Task: estimate the RPBE result for an isolated Co adatom on Co(0001) with 0.25 ML of Cr substituted into the surface layer (remark: the added element's arrangement is assumed).
Answer: distance to the nearest Co atom (at the easiest hop's saddle) 2.20 Å, height above the clean surface's outermost atom (at the easiest hop's saddle) 1.61 Å, Bader charge (at the easiest hop's saddle) -0.05 e and magnitude of its Hirshfeld spin moment (at the easiest hop's saddle) 1.87 μB